Simulation summary

HgZn2STe2 (P3m1), neutral Hg vacancy, 24-atom cell, from the pure elements by PET-OMat-S (machine-learned potential) → formation energy 0.64 eV
MnVSb₂O₈ (010) (Cmmm, No. 65), 9.8 Å film by r2SCAN → magnetic moment 0.50 μB/atom
V₉Mo (C2/m, No. 12) by HSE06 → formation energy -0.04 eV/atom
HfNbO₄ (P4̄2₁m, No. 113), N on the O site (next to 2 Hf and 1 Nb), 1 in 16 by SOGGA (remark: doubtful: it includes the strain energy of another functional's geometry) → substitution energy 2.40 eV
Ag₅Al₂ (R3̄m, No. 166) by vdW-DF-C09 (remark: doubtful: it includes the strain energy of another functional's geometry) → formation energy -0.04 eV/atom
IrPt (P4/nmm, No. 129), Cu on the Ir site, 1 in 16 by HSE06 → substitution energy -0.05 eV
Al (R-3m), (0001) surface, 14.0 Å film by HISS (remark: doubtful) → density of states within about 0.2 eV of the Fermi level 0.442 states/eV per atom
W₂FeB₂ (P4/mbm, No. 127) by LDA → density of states within about 0.4 eV of the Fermi level 0.569 states/eV per atom, spin polarisation near the Fermi level -37.73 %, largest spin moment on one atom 1.383 μB